First-principles data

wurtzite GaN, O_N–Va_Ga pair, net spin 1 μB at charge -1 and 0 μB at charge -2; DD-r2SCAN; configuration coordinate displacement ΔQ for the -1/-2 transition: 1.71 amu^½ Å; largest atomic displacement between the -1 and -2 charge states: 0.11 Å
beta-Si3N4 (space group P6_3/m), C_Si–Ti_Si pair, net spin 0 μB at charge -2 and 1 μB at charge -3, in a metastable form at charge -2; DD-r2SCAN (remark: it has rearranged away from the named sites); configuration coordinate displacement ΔQ for the -2/-3 transition: 1.14 amu^½ Å; largest atomic displacement between the -2 and -3 charge states: 0.11 Å
zinc-blende GaAs, Zr_Ga center, net spin 0 μB at charge +1 and 1 μB at charge 0; DD-r2SCAN; configuration coordinate displacement ΔQ for the +1/0 transition: 1.29 amu^½ Å; largest atomic displacement between the +1 and 0 charge states: 0.03 Å
rutile TiO2 (space group P42/mnm), Ga on Ti's site, net spin 1 μB at charge 0 and 0 μB at charge -1; HISS (remark: depends on the cell's size); configuration coordinate displacement ΔQ for the 0/-1 transition: 3.23 amu^½ Å; largest atomic displacement between the 0 and -1 charge states: 0.28 Å
4H-SiC, P_Si–Va_Si pair, on the hexagonal site of Si and the quasi-cubic site of Si, net spin 3 μB at charge 0 and 2 μB at charge -1, in a metastable form at charge -1; DD-r2SCAN (remark: the spin is unsure); configuration coordinate displacement ΔQ for the 0/-1 transition: 0.77 amu^½ Å; largest atomic displacement between the 0 and -1 charge states: 0.09 Å
monoclinic indium gallium zinc oxide (InGaZnO4) (space group P2/m), Al_Ga–O_i pair, with its cations ordered, net spin 1 μB at charge -1 and 0 μB at charge -2, in a metastable form at charge -2; hybrid DFT (HSE06) (remark: one charge is never the lowest (negative U); the pair isn't bound at some charges); configuration coordinate displacement ΔQ for the -1/-2 transition: 6.03 amu^½ Å; largest atomic displacement between the -1 and -2 charge states: 0.71 Å
MgO (space group Fm-3m), Fe on Mg's site, net spin 4 μB at charge 0 and 3 μB at charge -1; HISS; configuration coordinate displacement ΔQ for the 0/-1 transition: 1.20 amu^½ Å; largest atomic displacement between the 0 and -1 charge states: 0.13 Å
wurtzite AlN (space group P6_3mc), Li_Al center, net spin 1 μB at charge -1 and 0 μB at charge -2; HISS; configuration coordinate displacement ΔQ for the -1/-2 transition: 1.24 amu^½ Å; largest atomic displacement between the -1 and -2 charge states: 0.27 Å